Simulation summary

Calculations on Si_Ni× in NiRuSi₂Ta₂ (space group No. 160) (24-atom cell) with DFT-PBEsol (remark: doubtful) yield a total magnetization of the cell of 0.260 μ_B and a largest local spin magnetic moment μ_spin of 0.025 μ_B.
With DFT-PBEsol, we obtain for V_In× (site 5 of 6) in As₂In₆NP₃ (space group No. 6) (24-atom cell) (remark: doubtful) a total magnetization of the cell of 0.333 μ_B and a largest local spin magnetic moment μ_spin of 0.133 μ_B.
Calculations on Se substituting for Cl in Cs2HfF4Cl2 (space group C2/m) (1 in 8) with DFT-PBEsol yield a total magnetization of the cell of 1 μ_B and a largest local spin magnetic moment μ_spin of 0.648 μ_B.
With DFT-PBEsol, we obtain for P_In× (site 2 of 8) in ordered InP₀.₃₇₅As₀.₆₂₅ (space group No. 160) (48-atom cell) (remark: doubtful) a total magnetization of the cell of 0.222 μ_B and a largest local spin magnetic moment μ_spin of 0.024 μ_B.